{"formula": "H-passivated Si(111) surface with one H per top-layer Si", "case": "ordered monolayer of the alkene C13H24 (Si-H* + R-CH=CH2 → Si-CH2CH2R*, R = undec-10-enyl), 3.13 molecules per square nanometre, with 2 in the computational cell", "xc": "r2SCAN+rVV10 on rev-vdW-DF2 geometries", "remark": "not checked against measurements", "reaction energy per molecule (from the uncoated surface and the gas, negative if favourable) [eV]": -2.21}
{"formula": "clean aluminum (111) surface", "case": "ordered monolayer of the thiol C12H26S (R-SH → RS* + ½ H2, R = dodecyl), 3.63 molecules per square nanometre, with 1 in the computational cell", "xc": "optB88-vdW on rev-vdW-DF2 geometries", "remark": "not checked against measurements; a thicker slab binds a little more weakly", "reaction energy per molecule (from the uncoated surface and the gas, negative if favourable) [eV]": -2.58}
{"formula": "unfunctionalized RuO₂(110)", "case": "ordered monolayer of the carboxylic acid C13H26O2 (R-COOH → RCOO* + H*, R = dodecyl, H* on a surface anion), 3.4 molecules per square nanometre, with 2 in the computational cell", "xc": "optB88-vdW on rev-vdW-DF2 geometries", "remark": "not checked against measurements; r2SCAN+rVV10's magnetism here may be an artefact; without spin, though the layer may be magnetic", "reaction energy per molecule (from the uncoated surface and the gas, negative if favourable) [eV]": -3.77}
{"formula": "clean platinum (111) surface", "case": "ordered monolayer of the thiol C12H23F3S (R-SH → RS* + ½ H2, R = 12,12,12-trifluorododecyl), 4.28 molecules per square nanometre, with 2 in the computational cell", "xc": "optB88-vdW on rev-vdW-DF2 geometries", "remark": "not checked against measurements", "reaction energy per molecule (from the uncoated surface and the gas, negative if favourable) [eV]": -2.87}